Calculated properties

Compound; Symmetry; Case; Method; Static ω(Γ) of the lowest optical branch at T = 300 K (SCPH, MLIP) [cm⁻¹]
CsK4Br5; Immm; temperature: 300; PET-OMAD, anharmonic (SCPH), static frequency at 300 K (on a structure that the potential relaxed and DFT didn't); 29
NaBeN; #62; temperature: 300; PET-MAD, anharmonic (SCPH), static frequency at 300 K, on a structure that the potential relaxed and DFT didn't; 72
KB2F7; #14; temperature: 300; PET-MAD, anharmonic (SCPH), static frequency at 300 K, on a structure that the potential relaxed and DFT didn't; 27
NaCuTe; #129; temperature: 300; PET-MAD, anharmonic (SCPH), static frequency at 300 K, on a structure that the potential relaxed and DFT didn't; 32
SrCa2Tl; #82; temperature: 300; PET-OMAD, anharmonic (SCPH), static frequency at 300 K (on a structure that the potential relaxed and DFT didn't); 25
PdBi2; #58; temperature: 300; PET-MAD, anharmonic (SCPH), static frequency at 300 K (on a structure that the potential relaxed and DFT didn't); 41
KCuSe; #194; temperature: 300; PET-OMAD, anharmonic (SCPH), static frequency at 300 K (on a structure that the potential relaxed and DFT didn't); 46